## MoTaW₄ in Cmmm
EAM (force field) results
volume: 16.1 Å³ per atom

## Mg₄ZnCd₃Hg₄ in P4̄3m
r2SCAN results
energy of formation: 0.00 eV per atom

## HRhS₂ in Pmn2₁
PET-OMAD-S+D3(BJ) (machine-learned potential) results
lowest optical phonon at the zone centre (negative if imaginary): 91.81 cm⁻¹

## MgAg₂TiS₄ in I4̄2m
HSE06 results
calculated band gap: 2.17 eV

## Mg₂ZnO₃ in P4₂/mmc
HSE06 results
volume: 14.5 Å³ per atom

## ZnHg3S4 in Amm2
LDA results
calculated band gap: 0.00 eV

## Mo4SnPb3O16 in R3
r2SCAN results
remark: doubtful
mean electron mass: 3.12 electron masses

## Ag₂Bi₂SeSF₄ in Amm2
HSE06 results
energy of formation: -1.36 eV per atom

## Li₂BaGeO₄ in I4̄2m
PBEsol results
bulk modulus: 83 GPa

## Ge₃Si₂C₃ in Fmm2
MACE-MPA-0 (machine-learned potential) results
energy of formation: 0.30 eV per atom

## ordered Mg₀.₄Cd₀.₆S in R3̄m
DD-r²SCANH results
calculated smallest direct gap: 2.545 eV

## ordered Cs₂ZnSn₀.₅Si₀.₅ in Amm2
HSE06 results
volume: 41.9 Å³ per atom